1. ZrIn₂F₆ (P-31m), at 3 GPa: rev-vdW-DF2 volume per atom 17.5 Å³/atom